{"formula": "C5Si3Ti2", "sg": "R3m", "xc": "PET-OMAD-S (machine-learned potential)", "shear modulus (Hill average) [GPa]": 84.82, "Young's modulus (Hill average) [GPa]": 220.9, "elastic constant C11 [GPa]": 339.9, "elastic constant C12 [GPa]": 101.2, "elastic constant C13 [GPa]": 109.1, "elastic constant C33 [GPa]": 358.1}
{"formula": "Ge4PbSi3", "sg": "R3m", "case": "-2.25% biaxial strain parallel to (0001)", "xc": "r2SCAN", "lowest optical phonon at the zone centre (negative if imaginary) [cm⁻¹]": 32.68}